Computed values

rhombohedral NiCr₂TiO₆ (R3) by r2SCAN+U and HSE06 → static dielectric constant κ 14.1
jokokuite (MnSO₄·5H₂O) by r2SCAN+U+rVV10 and HSE06 → static dielectric constant κ 6.2
monoclinic ZnIn₂Te₂Se₂ (C2) by r2SCAN and r2SCAN+rVV10 → static dielectric constant κ 11.1
Ba2SrO3 (P-3m1) by r²SCAN → static dielectric constant κ 35.7
tetragonal AuAsO₄ (I-4) by r²SCAN → static dielectric constant κ 6.8
RbCr(C2O4)2·2H2O (C2/m) by r2SCAN+U and HSE06 → static dielectric constant κ 4.3
trigonal Sr₅Ru₄O₁₅ (P-3c1) by r2SCAN and HSE06 → static dielectric constant κ 24.1
cubic Li₆CoCl₈ (Fm-3m) by r2SCAN+U and HSE06 → static dielectric constant κ 10.3